Computed values

[DFT-r2SCAN] Zn2Ti3O8 [P63mc]: powder SHG coefficient = 2.44 pm/V, largest second-harmonic generation d coefficient for all-parallel polarisations = 4.38 pm/V, Miller's rule coefficient Δ = 0.032 pm/V